Computed values

1. clean In₀.₅Ga₀.₅As(110) slab, F atom (bonded to 2 In of the surface) of reacted ClF3 (split into Cl (on As and In), F (on Ga), F (on In) and F (on Ga and In)), adsorbed at an areal density of 0.69/nm²: PBEsol ΔSCF on r2SCAN+rVV10 geometries (remark: not checked against measurements; the alloy is an ordered stand-in; other products may be lower) F 1s chemical shift referenced to gas-phase ClF₃, mean of 3 F bonded to Cl -4.31 eV
2. reaction CH* → C* + H* on Si-terminated HfSi(210) (axes b < c < a): r2SCAN+rVV10//rev-vdW-DF2 (remark: not checked against measurements; the surface itself rearranges) ΔE_rxn (species adsorbed separately) 0.95 eV
3. amorphous multicomponent oxide with In, Ga and Zn cations in a mole ratio of 10:1:1, In atom (bonded to 5 O; to 6 O without the defect; 2.66 Å from the defect) at interstitial H (charge +1; as a hydroxyl; nearest metals In at 2.7 Å, In at 2.7 Å, In at 2.9 Å, Zn at 3.1 Å and In at 3.1 Å): DFT (r2SCAN) (remark: such values missed their lab check, which had only other elements; a learned potential made the glass) ¹¹⁵In quadrupolar coupling constant C_Q 238 MHz, ηQ 0.19
4. (101) surface of α-cristobalite SiO₂ with 4.9 Q³ silanols/nm², band of the Si-O stretch of OH bonded to Hf and Si (one mode per cell) at the reacting site before the step O-HfI3* + H2O → O-HfI2(OH)* + HI (earlier: HfI4 binds at O-H and loses I as HI), computational cell 1.6 nm² in area: r2SCAN+rVV10 mean internuclear distance r of the bonds taking part in the stretch 1.679 angstrom, longitudinal interatomic force constant (Cartesian IFC) of the bond 18.0 eV/Å²
5. CCHCHCC* on Si/Ti-terminated Ti₅Si₃(0001): optB88-vdW//rev-vdW-DF2 (remark: the same calculation in rev-vdW-DF2 missed its lab check) formation energy relative to CH₄(g) and H₂(g) 5.21 eV
6. amorphous oxide of In and Zn in the atomic ratio 5:1, O atom (bonded to 3 In at 2.06 to 2.12 Å), sample 7, generated by quenching, no defect introduced: HSE06 on r2SCAN geometries (remark: such values missed their lab check; a learned potential made the glass) nuclear quadrupole coupling constant C_Q of ¹⁷O 5.61 MHz
7. AlH3(N(CH3)3) adsorbed on Al/Sc-terminated Al3Sc(111) precovered with 2.5 (MeCp) per nm², 2.03 nm² cell: rev-vdW-DF2 (remark: the surface itself rearranges; the layer rearranges into a higher form than its reference, and a lower one may exist; it may split as it lands; may include a further rebuilding of the surface) shortest Al-Sc distance (adsorbate Al, surface Sc) 3.12 angstrom, shortest H-Sc distance (adsorbate H, surface Sc) 2.01 angstrom, intra-adsorbate Al–N bond length 2.11 angstrom, intra-adsorbate C–N bond length 1.48 angstrom, r_max(Al–H), adsorbate-internal bonds 1.65 angstrom
8. baddeleyite-type hafnium oxide, (Sc_Hf + C_O) complex, charge 0, spin 1/2, on the O site with 3 Hf at a mean 2.08 Å, about C1 symmetry, nucleus: Hf with 6 O at 2.01 to 2.29 Å and 1 C at 2.49 Å, 2.49 Å from the atom with the most spin: r2SCAN on HSE06 geometries N↑ − N↓ in the atom's Voronoi cell 0.073 electrons
9. gas-phase oxidative addition of N₂H₄ to CuI to form Cu(NH₂)₂I: transition-state theory with Eckart tunneling on PBE0-D3(BJ)//ωB97X-D3(BJ) (remark: the same calculation in ωB97M-V missed its lab check on rates; spin-contaminated; part of the path wasn't followed, so the barrier may be higher; may be far slower at low pressure; the pair may be trapped as a complex) log10 of the high-pressure-limit rate constant (cm³ molecule⁻¹ s⁻¹) at 100 °C -15.8, log10 of the high-pressure-limit rate constant (cm³ molecule⁻¹ s⁻¹) at 200 °C -15.3, log10 of the high-pressure-limit rate constant (cm³ molecule⁻¹ s⁻¹) at 300 °C -15.0, log10 of the high-pressure-limit rate constant (cm³ molecule⁻¹ s⁻¹) at 400 °C -14.7
10. t-ZrO₂:Sc (P42/nmc) with 12.5% Sc on the cation sublattice and 3.12% charge-compensating V_O on the O sublattice, epitaxially strained to the (001) plane of the polar phase at -2% biaxial strain, in its own lowest-energy orientation, single Zr₂₈Sc₄O₆₂ SQS: DFT (r2SCAN) (remark: the same calculation in r2SCAN+rVV10 missed its lab check; the polar phase is strongly distorted) relative energy (polar Pca2_1 film = 0) -20.0 meV per formula unit
11. amorphous InGaZnO₄ with a surface OH density of 6.9 nm⁻², band of the O-H stretch of OH bonded to Ga (the lower in wavenumber of 2 such; one mode per cell) at the reacting site after the step O-GaMe2* + H2O → O-GaMe(OH)* + CH4 (earlier: GaMe3 binds at O-H and loses Me as CH4), computational cell 1.2 nm² in area: rev-vdW-DF2 (remark: one small patch, and a learned potential made the glass; the product may have lower forms) mean internuclear distance r of the bonds taking part in the stretch 0.978 angstrom
12. ordered Hf₀.₅Zr₀.₅O₂ (space group Pc), (Hᵢ + V_O) complex, on the O sublattice with 2 Hf and 1 Zr neighbours, average bond length 2.11 Å, total magnetization 1 μB for q = +2 and 0 μB for q = +1, in a metastable structure at q = +1: DFT (r2SCAN) (remark: one charge is never the lowest (negative U); the pair isn't bound at some charges; this method missed its lab check) (2+/1+) defect level above the top of the valence band 3.32 eV, (2+/1+) defect level below the bottom of the conduction band 1.15 eV